Simulation summary

HfTiN2 (space group I41/amd), neutral N vacancy, 32-atom cell by WC → electronic DOS in a window of about ±0.4 eV centered on the Fermi energy 0.401 states/eV per atom
MgPdGa (space group P-6m2) by r2SCAN+SOC (remark: doubtful) → electronic DOS in a window of about ±0.4 eV centered on the Fermi energy 0.307 states/eV per atom
La-Pd-Ir-Sn compound La2Pd3IrSn4 (space group C222, #21), In_Pd (4-fold site), substitution level 1/9 by DFT-LDA → electronic DOS in a window of about ±0.4 eV centered on the Fermi energy 0.579 states/eV per atom
La6Sb2AsTe3 (space group P-1, #2) by SOGGA11 → electronic DOS in a window of about ±0.4 eV centered on the Fermi energy 0.445 states/eV per atom
W-Pt compound WPt (space group Amm2, #38) by DFT (PBEsol) → electronic DOS in a window of about ±0.4 eV centered on the Fermi energy 0.596 states/eV per atom
Hf-Co-Au compound Hf3Co2Au3 (space group P-62m, #189) by SOGGA → electronic DOS in a window of about ±0.4 eV centered on the Fermi energy 0.649 states/eV per atom
yttrium gold copper silicide Y2AuCuSi2 (space group P-6m2, #187), neutral V_Si (next to 3 Au), 24-atom simulation cell by DFT (r2SCAN) → electronic DOS in a window of about ±0.4 eV centered on the Fermi energy 0.459 states/eV per atom
Mo-Rh compound Mo3Rh5 (space group Amm2, #38), W_Mo (site 3 of 3), substitution level 1/12 by r2SCAN+rVV10 → electronic DOS in a window of about ±0.4 eV centered on the Fermi energy 0.744 states/eV per atom
Y-Mn-Al compound YMn2Al5 (space group I4/mmm, #139), neutral Y_Al (12-fold site), 32-atom simulation cell by HSE12s → electronic DOS in a window of about ±0.4 eV centered on the Fermi energy 0.328 states/eV per atom, spin polarisation near the Fermi level -30.47 %, highest spin moment of any atom 4.108 Bohr magnetons
Ta-Nb-Co-Al compound TaNbCo3Al3 (space group P4mm, #99) by DFT (r2SCAN) (remark: doubtful: a missing or small moment may come from starting with too little spin, or none) → electronic DOS in a window of about ±0.4 eV centered on the Fermi energy 0.774 states/eV per atom
Rh-Co-Ni-Ag compound RhCoNi2Ag2 (space group P1, #1) by DFT (PBEsol) → electronic DOS in a window of about ±0.4 eV centered on the Fermi energy 1.186 states/eV per atom, spin polarisation near the Fermi level -52.02 %, highest spin moment of any atom 1.846 Bohr magnetons
TiZr3SeTe7 (space group P3m1, #156), Bi_Te (site 6 of 7), substitution level 1/21 by HSE06+D3(BJ) → electronic DOS in a window of about ±0.4 eV centered on the Fermi energy 0.289 states/eV per atom